Crystal & System & Functional & Remark & Result \\
\hline
the reaction Ru(chd)(CO)3* → Ru(cyclo[CH2CHCHCHCHCH])(CO)3* + H* on Ru(0001) precovered with 7.5 CO per nm² & 1.59 nm² cell, chd: 1,3-cyclohexadiene & harmonic transition-state theory on r2SCAN+rVV10//rev-vdW-DF2 & the same calculation in rev-vdW-DF2 missed its lab check on clean surfaces' barriers; the barrier may be too high, as the path starts above the reactants' lowest state & log10 of the forward rate coefficient in s⁻¹ at 200 °C -1.9; log10 of the forward rate coefficient in s⁻¹ at 300 °C 0.9; log10 of the forward rate coefficient in s⁻¹ at 400 °C 2.9; log10 of the reverse rate constant in s⁻¹ at 300 °C, per site at unit coverages 1.4; log10 of the reactive sticking probability at 300 °C, assuming no blocking by the layer 0.0 \\
the reaction Ta(CH3)3Cl2* → Ta(CH3)3Cl* + Cl* on Al-terminated Al3Ta(110) & - & harmonic transition-state theory on r2SCAN+rVV10//rev-vdW-DF2 & the same calculation in rev-vdW-DF2 missed its lab check on barriers; an adsorbed state has a lower form, perhaps behind a barrier & log10 of the forward rate coefficient in s⁻¹ at 200 °C 8.2; log10 of the forward rate coefficient in s⁻¹ at 300 °C 8.8; log10 of the forward rate coefficient in s⁻¹ at 400 °C 9.3 \\
the reaction CHCCCHO* → CCCHO* + CH* on Mo(110) & - & harmonic transition-state theory on r2SCAN+rVV10//rev-vdW-DF2 & the same calculation in rev-vdW-DF2 missed its lab check on barriers & log10 of the forward rate coefficient in s⁻¹ at 200 °C 5.4; log10 of the forward rate coefficient in s⁻¹ at 300 °C 6.7; log10 of the forward rate coefficient in s⁻¹ at 400 °C 7.7; log10 of the reverse rate constant in s⁻¹ at 300 °C, per site at unit coverages 1.6 \\
decomposition of adsorbed Co(cyclo[C(CHCH$_{3}$)CHCHCHCH]) to an adsorbed cobalt atom and adsorbed cyclo[C(CHCH$_{3}$)CHCHCHCH] on the CoAl(110) surface terminated by both aluminum and cobalt & - & harmonic transition-state theory on rev-vdW-DF2 & this method missed its lab check on barriers; the program warned about an electronic state; the barrier may be far too high, as the path may not begin at the reactant's lowest pose & log10 of the forward rate coefficient in s⁻¹ at 200 °C 3.3; log10 of the forward rate coefficient in s⁻¹ at 300 °C 5.0; log10 of the forward rate coefficient in s⁻¹ at 400 °C 6.2; log10 of the reverse rate constant in s⁻¹ at 300 °C, per site at unit coverages 8.7 \\
cyclo[CH$_{2}$CH$_{2}$CH$_{2}$CH$_{2}$CH$_{2}$]* → cyclo[CH$_{2}$CH$_{2}$CH$_{2}$CH$_{2}$CH]* + H* on Cu(111) & - & harmonic transition-state theory on rev-vdW-DF2 & this method missed its lab check on barriers & log10 of the forward rate coefficient in s⁻¹ at 200 °C -1.6; log10 of the forward rate coefficient in s⁻¹ at 300 °C 0.8; log10 of the forward rate coefficient in s⁻¹ at 400 °C 2.4; log10 of the reverse rate constant in s⁻¹ at 300 °C, per site at unit coverages 9.1; log10 of the reaction probability per incident gas molecule at 300 °C -11.1 \\
elementary step CH$_{3}$C(CH$_{2}$)NCCHN* → CH$_{3}$C(CH)NCCHN* + H* at the Co/Si-terminated (100) surface of CoSi & - & harmonic transition-state theory on r2SCAN+rVV10//rev-vdW-DF2 & the same calculation in rev-vdW-DF2 missed its lab check on barriers; the slab's lower magnetic state isn't used & log10 of the forward rate coefficient in s⁻¹ at 200 °C 6.9; log10 of the forward rate coefficient in s⁻¹ at 300 °C 8.2; log10 of the forward rate coefficient in s⁻¹ at 400 °C 9.1; log10 of the reverse rate constant in s⁻¹ at 300 °C, per site at unit coverages 11.8 \\
NiSi(111), Ni/Si-terminated: cyclo[CH(SiI$_{3}$)CHCHCHCH]* → cyclo[CH(SiI$_{2}$)CHCHCHCH]* + I* & - & harmonic transition-state theory on RPBE//rev-vdW-DF2 & - & log10 of the forward rate coefficient in s⁻¹ at 200 °C 7.7; log10 of the forward rate coefficient in s⁻¹ at 300 °C 8.5; log10 of the forward rate coefficient in s⁻¹ at 400 °C 9.1; log10 of the reverse rate constant in s⁻¹ at 300 °C, per site at unit coverages -0.4; log10 of the reaction probability per incident gas molecule at 300 °C -7.6 \\
F atom transfer from adsorbed WF$_{3}$ to the Si-terminated (112) surface of tetragonal WSi$_{2}$, leaving WF$_{2}$* & - & harmonic transition-state theory on rev-vdW-DF2 & this method missed its lab check on barriers; further bonds break past the saddle & log10 of the forward rate coefficient in s⁻¹ at 200 °C 12.5; log10 of the forward rate coefficient in s⁻¹ at 300 °C 12.5; log10 of the forward rate coefficient in s⁻¹ at 400 °C 12.6; log10 of the reverse rate constant in s⁻¹ at 300 °C, per site at unit coverages -0.2 \\
scission of chemisorbed RuCl(CO)$_{2}$ into adsorbed RuCl(CO) and adsorbed CO on CsCl-type RuSi(110) with Ru/Si termination & - & harmonic transition-state theory on optB88-vdW//rev-vdW-DF2 & the same calculation in rev-vdW-DF2 missed its lab check on barriers & log10 of the forward rate coefficient in s⁻¹ at 200 °C 4.5; log10 of the forward rate coefficient in s⁻¹ at 300 °C 5.9; log10 of the forward rate coefficient in s⁻¹ at 400 °C 6.9; log10 of the reverse rate constant in s⁻¹ at 300 °C, per site at unit coverages 4.6 \\
*BH$_{2}$Cl → *BH$_{2}$ + *Cl over Rh(111) & - & harmonic transition-state theory on r2SCAN+rVV10//rev-vdW-DF2 & the same calculation in rev-vdW-DF2 missed its lab check on barriers; the slab's lower magnetic state isn't used & log10 of the forward rate coefficient in s⁻¹ at 200 °C 7.9; log10 of the forward rate coefficient in s⁻¹ at 300 °C 8.7; log10 of the forward rate coefficient in s⁻¹ at 400 °C 9.3; log10 of the reverse rate constant in s⁻¹ at 300 °C, per site at unit coverages 4.9; log10 of the reaction probability per incident gas molecule at 300 °C 0.0 \\
Cl atom transfer from adsorbed SiCl$_{2}$F to the Si-terminated (112) surface of tetragonal MoSi$_{2}$, leaving SiClF* & - & harmonic transition-state theory on r2SCAN+rVV10//rev-vdW-DF2 & the same calculation in rev-vdW-DF2 missed its lab check on barriers; the saddle has no imaginary mode on a rigid slab & log10 of the forward rate coefficient in s⁻¹ at 200 °C 10.3; log10 of the forward rate coefficient in s⁻¹ at 300 °C 10.7; log10 of the forward rate coefficient in s⁻¹ at 400 °C 10.9; log10 of the reverse rate constant in s⁻¹ at 300 °C, per site at unit coverages 8.3 \\
Ti(NH)Br$_{2}$* + H* -> Ti(NH)Br* + HBr* on N/Ti-terminated TiN (100) & - & harmonic transition-state theory on optB88-vdW//rev-vdW-DF2 & the same calculation in rev-vdW-DF2 missed its lab check on barriers; freeing the products takes more than this barrier; only an estimate, as no saddle converged; a reactant or product has no intact minimum & common logarithm of the rate constant of the forward reaction in s⁻¹ per site, at 200 °C and unit coverages -12.4; common logarithm of the rate constant of the forward reaction in s⁻¹ per site, at 300 °C and unit coverages -8.0; common logarithm of the rate constant of the forward reaction in s⁻¹ per site, at 400 °C and unit coverages -4.8 \\
splitting of chemisorbed CH$_{3}$CHCHC into adsorbed CH$_{2}$CHCHC and a hydrogen adatom on Si-terminated Mo$_{3}$Si(110) & - & harmonic transition-state theory on optB88-vdW//rev-vdW-DF2 & the same calculation in rev-vdW-DF2 missed its lab check on barriers & log10 of the forward rate coefficient in s⁻¹ at 200 °C 1.0; log10 of the forward rate coefficient in s⁻¹ at 300 °C 3.0; log10 of the forward rate coefficient in s⁻¹ at 400 °C 4.5; log10 of the reverse rate constant in s⁻¹ at 300 °C, per site at unit coverages 7.4 \\
dissociation step AlH$_{2}$(N(CH$_{3}$)$_{2}$)(ad) → AlH$_{2}$(ad) + N(CH$_{3}$)$_{2}$(ad) on the W(110) slab & - & harmonic transition-state theory on RPBE//rev-vdW-DF2 & - & log10 of the forward rate coefficient in s⁻¹ at 200 °C 9.2; log10 of the forward rate coefficient in s⁻¹ at 300 °C 10.0; log10 of the forward rate coefficient in s⁻¹ at 400 °C 10.5; log10 of the reverse rate constant in s⁻¹ at 300 °C, per site at unit coverages 8.2; log10 of the reaction probability per incident gas molecule at 300 °C 0.0 \\
the reaction CCH2CH2CHCCH2CHC* + O* → CCH2CH2CCCH2CHC* + OH* on Ir(211) & - & harmonic transition-state theory on optB88-vdW//rev-vdW-DF2 & the same calculation in rev-vdW-DF2 missed its lab check on barriers & common logarithm of the rate constant of the forward reaction in s⁻¹ per site, at 200 °C and unit coverages -0.5; common logarithm of the rate constant of the forward reaction in s⁻¹ per site, at 300 °C and unit coverages 1.8; common logarithm of the rate constant of the forward reaction in s⁻¹ per site, at 400 °C and unit coverages 3.5; log10 of the reverse rate constant in s⁻¹ at 300 °C, per site at unit coverages -1.5 \\
the reaction AlCpCl2* → AlCpCl* + Cl* on Al/Rh-terminated RhAl(110) & - & harmonic transition-state theory on rev-vdW-DF2 & this method missed its lab check on barriers & log10 of the forward rate coefficient in s⁻¹ at 200 °C 10.1; log10 of the forward rate coefficient in s⁻¹ at 300 °C 10.5; log10 of the forward rate coefficient in s⁻¹ at 400 °C 10.8; log10 of the reverse rate constant in s⁻¹ at 300 °C, per site at unit coverages 9.6; log10 of the reaction probability per incident gas molecule at 300 °C 0.0 \\
the reaction H2O* → OH* + H* on Al/Ir-terminated IrAl(110) & - & harmonic transition-state theory on optB88-vdW//rev-vdW-DF2 & the same calculation in rev-vdW-DF2 missed its lab check on barriers & log10 of the forward rate coefficient in s⁻¹ at 200 °C 8.8; log10 of the forward rate coefficient in s⁻¹ at 300 °C 9.4; log10 of the forward rate coefficient in s⁻¹ at 400 °C 9.8; log10 of the reverse rate constant in s⁻¹ at 300 °C, per site at unit coverages 3.4; log10 of the reaction probability per incident gas molecule at 300 °C -0.9 \\
the reaction Rh(cyclo[CCHCHCHCH])(C2H4)2* → Rh(C2H4)2* + cyclo[CCHCHCHCH]* on Si-terminated MnP-type RhSi(011) (axes b < a < c) & - & harmonic transition-state theory on r2SCAN+rVV10//rev-vdW-DF2 & the same calculation in rev-vdW-DF2 missed its lab check on barriers; the saddle has no imaginary mode on a rigid slab; the barrier may be too low, as DFT didn't follow the whole path & log10 of the forward rate coefficient in s⁻¹ at 200 °C 2.3; log10 of the forward rate coefficient in s⁻¹ at 300 °C 4.0; log10 of the forward rate coefficient in s⁻¹ at 400 °C 5.3; log10 of the reverse rate constant in s⁻¹ at 300 °C, per site at unit coverages -0.1 \\
the reaction Ta(NH2)Br3* + H* → Ta(NH2)Br2* + HBr* on N-terminated ε-TaN(10-11) & - & harmonic transition-state theory on optB88-vdW//rev-vdW-DF2 & the same calculation in rev-vdW-DF2 missed its lab check on barriers; the surface itself rearranges; only an estimate, as no saddle converged & common logarithm of the rate constant of the forward reaction in s⁻¹ per site, at 200 °C and unit coverages -50.0; common logarithm of the rate constant of the forward reaction in s⁻¹ per site, at 300 °C and unit coverages -38.9; common logarithm of the rate constant of the forward reaction in s⁻¹ per site, at 400 °C and unit coverages -31.0; log10 of the reverse rate constant in s⁻¹ at 300 °C, per site at unit coverages -21.3 \\
the reaction MoO(HCl)NCl3* → MoONCl3* + HCl* on Mo/N-terminated β-Mo2N(001) & - & harmonic transition-state theory on r2SCAN+rVV10//rev-vdW-DF2 & the same calculation in rev-vdW-DF2 missed its lab check on barriers; only an estimate, as no saddle converged & log10 of the forward rate coefficient in s⁻¹ at 200 °C 9.6; log10 of the forward rate coefficient in s⁻¹ at 300 °C 10.1; log10 of the forward rate coefficient in s⁻¹ at 400 °C 10.5 \\
surface step Ru(OH)(ads) → Ru(ads) + OH(ads) on RuAl(100) with Al termination & - & harmonic transition-state theory on r2SCAN+rVV10//rev-vdW-DF2 & the same calculation in rev-vdW-DF2 missed its lab check on barriers & log10 of the forward rate coefficient in s⁻¹ at 200 °C 9.0; log10 of the forward rate coefficient in s⁻¹ at 300 °C 9.5; log10 of the forward rate coefficient in s⁻¹ at 400 °C 9.8; log10 of the reverse rate constant in s⁻¹ at 300 °C, per site at unit coverages 7.1 \\
the reaction SiHN(CH3)2* → SiN(CH3)2* + H* on Si-terminated C54-TiSi2(111) & - & harmonic transition-state theory on rev-vdW-DF2 & this method missed its lab check on barriers & log10 of the forward rate coefficient in s⁻¹ at 200 °C 8.0; log10 of the forward rate coefficient in s⁻¹ at 300 °C 8.9; log10 of the forward rate coefficient in s⁻¹ at 400 °C 9.5; log10 of the reverse rate constant in s⁻¹ at 300 °C, per site at unit coverages 9.5 \\
the reaction AlHCl2* → AlCl2* + H* on Al-terminated γ-TiAl(110) & - & harmonic transition-state theory on optB88-vdW//rev-vdW-DF2 & the same calculation in rev-vdW-DF2 missed its lab check on barriers & log10 of the forward rate coefficient in s⁻¹ at 200 °C 11.9; log10 of the forward rate coefficient in s⁻¹ at 300 °C 12.1; log10 of the forward rate coefficient in s⁻¹ at 400 °C 12.3; log10 of the reverse rate constant in s⁻¹ at 300 °C, per site at unit coverages 8.1; log10 of the reaction probability per incident gas molecule at 300 °C 0.0 \\
SiIOC(CH$_{3}$)(CHC(CH$_{3}$)(O))* → SiOC(CH$_{3}$)(CHC(CH$_{3}$)(O))* + I* on Si-terminated NiSi$_{2}$(111) & - & harmonic transition-state theory on RPBE//rev-vdW-DF2 & close to its periodic image, so may depend on the cell's size & log10 of the forward rate coefficient in s⁻¹ at 200 °C 9.2; log10 of the forward rate coefficient in s⁻¹ at 300 °C 9.8; log10 of the forward rate coefficient in s⁻¹ at 400 °C 10.2; log10 of the reverse rate constant in s⁻¹ at 300 °C, per site at unit coverages 8.7 \\